splitting of a free VO2F molecule into neutral VO2 and F fragments by B2GP-PLYP-D3(BJ)//ωB97X-D3(BJ) (remark: not checked against measurements) → BDE(0 K) 6.11 eV
hydroxylated (001) surface of anatase TiO2 with 4.7 terminal OH per nm², etch step *Ti + *OH + HF(g) + NH3(g) → *Ti-F + H2O(g) + NH3(g) (HF turning OH into H2O, with NH3 as the proton's relay), 1.28 nm² cell by HSE06-D3(BJ)//r2SCAN+rVV10 (remark: not checked against measurements) → net reaction energy including product desorption, relative to the separated reactants -0.37 eV, reaction energy ΔE = E(separated products) − E(separated reactants), best site found -0.42 eV
Ba-doped SrTiO3 perovskite (3 Ba replacing Sr per 4 f.u.), lowest arrangement found, (001) film at 0% biaxial strain, space group Pm, pseudocubic axes a ≤ b, single domain at 0 K and fixed strain by r2SCAN+rVV10 with PBEsol's Born charges and ε∞ (remark: this method missed its lab check; for one orientation of the dopants; seems to include a switch that may be irreversible; the cell is polar, so this may be a frozen ferroelectric's response; r2SCAN+rVV10 missed a lab check of how strain shifts anatase's soft mode; omits the quantum motion that keeps real SrTiO3 non-polar) → induced out-of-plane polarisation at a field of 1 MV/cm, in the softer sense 44.00 μC/cm2, electrostatic energy density stored at 1 MV/cm in the dielectrically softer direction along the film normal 4.24 J/cm³
amorphous Ga-Zn oxide (Ga:Zn = 5:1), O atom (bonded to 3 Ga at 1.84 to 1.93 Å) (the lower in coupling of 2 such), defect-free, quenched sample 2 by HSE06 on r2SCAN geometries (remark: such values missed their lab check; a learned potential made the glass) → ¹⁷O quadrupole coupling constant (C_Q) 5.28 MHz
abstraction reaction GeH4 + H → GeH3 + H2 in the gas phase by CCSD(T)//ωB97X-D3(BJ) (remark: the same calculation in ωB97M-V missed its lab check on activation energies; its basis overbinds saddles with such heavy atoms, so the barrier is probably too low) → activation enthalpy at 298 K relative to the separated reactants on the doublet surface 9.1 kJ mol⁻¹
Te on W's site in free-standing monolayer 2H-WTe2 by rev-vdW-DF2 (remark: such values missed their lab check) → (-/2-) charge transition level above the VBM 1.30 eV, (-/2-) charge transition level below the CBM -0.20 eV, charge-state transition energy E(-1/-2) on the absolute vacuum scale -3.60 eV
the gas-phase dissociative ionization e⁻ + Ru(allyl)2(CO) → Ru(allyl)(CO) + allyl⁺ + 2 e⁻ by PBE0-D3(BJ)//ωB97X-D3(BJ) (remark: not checked against measurements) → thermochemical threshold at 0 K 10.97 eV
dissociation of gaseous ZrCl2(OH) into ZrCl2 and OH by PBE0-D3(BJ)//ωB97X-D3(BJ) (remark: not checked against measurements) → BDE(0 K) 5.54 eV